First-principles data

With transition-state theory on r²SCAN+rVV10, we obtain for one CO molecule in Si4O5N2 (amorphous) (at one cell's bottleneck, in a ring of 7 Si, 1 N and 6 O atoms, centred 2 Å from the nearest atom of the undisturbed glass, closest contact C to N 2.20 Å) (remark: not checked against measurements; a learned potential made the glass; for the intact gas, which may also react with the glass; uncertain by an order of magnitude or more; a real film may be far more permeable) a log10 of that cell's dilute-gas permeability in mol/(m s Pa) at 25 °C of -57.7, a log10 of that cell's dilute-gas permeability in mol/(m s Pa) at 200 °C of -42.2, a log10 of that cell's dilute-gas permeability in mol/(m s Pa) at 400 °C of -34.4 and a log10 of that cell's dilute-gas permeability in mol/(m s Pa) at 900 °C of -26.3.
With transition-state theory on PBE0-D3(BJ) on r²SCAN+rVV10 geometries, we obtain for one H2O molecule in amorphous InGaZnO4 (remark: not checked against measurements; a learned potential made the glass; for the intact gas, which may also react with the glass; may be too low, as a cell with no path isn't counted; uncertain by an order of magnitude or more; a real film may be far more permeable; in some cells the gas reacts beyond the saddle) a log10 of the permeability in mol/(m s Pa) (dilute gas, 25 °C, median from one cell) of -62.9, a log10 of the permeability in mol/(m s Pa) (dilute gas, 200 °C, median from one cell) of -45.6 and a log10 of the permeability in mol/(m s Pa) (dilute gas, 400 °C, median from one cell) of -36.9.
With transition-state theory on rev-vdW-DF2 on r²SCAN+rVV10 geometries, we obtain for one triplet O2 molecule in densified amorphous SiO2 (remark: not checked against measurements; the glass is a bond-switching model; the search can miss sites where the gas takes an electron or reacts; uncertain by an order of magnitude or more; a real film may be far more permeable; in some cells a lower path may be missing) a log10 permeability in mol/(m s Pa) at 25 °C (dilute-gas limit, median of 5 cells) of -44.5, a log10 permeability in mol/(m s Pa) at 200 °C (dilute-gas limit, median of 5 cells) of -33.9, a log10 permeability in mol/(m s Pa) at 400 °C (dilute-gas limit, median of 5 cells) of -28.4 and a log10 permeability in mol/(m s Pa) at 900 °C (dilute-gas limit, median of 5 cells) of -22.8.
Calculations on one CO2 molecule in methyl-terminated OSG (SiCOH) with Me/Si ≈ 0.33 (Si30C10O55H30 cell) with transition-state theory on rev-vdW-DF2 on r²SCAN+rVV10 geometries (remark: not checked against measurements; the glass is a bond-switching model; uncertain by an order of magnitude or more; a real film may be far more permeable; in some cells one of the path's saddles is unconfirmed, so the barrier may be too low) yield a log10 permeability in mol/(m s Pa) at 200 °C (dilute-gas limit, median of 5 cells) of -19.4 and a log10 permeability in mol/(m s Pa) at 400 °C (dilute-gas limit, median of 5 cells) of -18.0.
With transition-state theory on r²SCAN+rVV10, we obtain for one H2O molecule in a-Si:H with 10 at.% H (H12Si108 model) (at one cell's bottleneck, in a ring of 10 Si atoms, centred 1.96 Å from the nearest atom of the undisturbed glass, closest contact O to Si 1.94 Å) (remark: not checked against measurements; a learned potential made the glass; bonds of the glass change; may hold only below about 10^4 Pa; for the intact gas, which may also react with the glass; the gas is partly an ion, which semilocal DFT favours; a lower path may be missing; uncertain by an order of magnitude or more; a real film may be far more permeable) a log10 of that cell's dilute-gas permeability in mol/(m s Pa) at 25 °C of -60.0.
With transition-state theory on r²SCAN+rVV10, we obtain for one CO molecule in porous organosilicate glass (SiCOH) with two methyl groups to three Si (modelled as Si27C18O45H54) (at one cell's bottleneck, centred 3.03 Å from the nearest atom of the undisturbed glass, closest contact O to H 2.97 Å) (remark: not checked against measurements; the glass is a bond-switching model; the gas only turns or shifts at the saddle; the top is approximate, as no saddle converged; uncertain by an order of magnitude or more; a real film may be far more permeable) a log10 of that cell's dilute-gas permeability in mol/(m s Pa) at 25 °C of -12.0, a log10 of that cell's dilute-gas permeability in mol/(m s Pa) at 200 °C of -12.4 and a log10 of that cell's dilute-gas permeability in mol/(m s Pa) at 400 °C of -12.6.
Calculations on one HF molecule in borophosphosilicate glass with three B and two P to 14 Si (modelled as Si28B6P4O75) (at one cell's bottleneck, in a ring of 6 Si, 1 B and 7 O atoms, centred 1.99 Å from the nearest atom of the undisturbed glass, closest contact H to O 1.60 Å) with transition-state theory on r²SCAN+rVV10 (remark: not checked against measurements; the glass is a bond-switching model; for the intact gas, which may also react with the glass; uncertain by an order of magnitude or more; a real film may be far more permeable) yield a log10 of that cell's dilute-gas permeability in mol/(m s Pa) at 200 °C of -18.3, a log10 of that cell's dilute-gas permeability in mol/(m s Pa) at 400 °C of -17.4 and a log10 of that cell's dilute-gas permeability in mol/(m s Pa) at 900 °C of -16.4.
With transition-state theory on r²SCAN+rVV10, we obtain for one HCl molecule in silicon oxycarbide (amorphous, 9 at% C, 0 at% H, model formula Si42C10O64) (remark: not checked against measurements; the glass is a bond-switching model; may hold only below about 10^4 Pa; for the intact gas, which may also react with the glass; uncertain by an order of magnitude or more; a real film may be far more permeable; in some cells the top is approximate, as no saddle converged) a log10 permeability in mol/(m s Pa) at 25 °C (dilute-gas limit, median of 5 cells) of -27.5.